DFT results

Task: estimate the DFT (r2SCAN) result for Mg5Cu6Al [Immm].
Answer: spectral width of the hyperbolic regime 0.00 eV and avg. Im ε_inter for λ from 800 to 2500 nm 25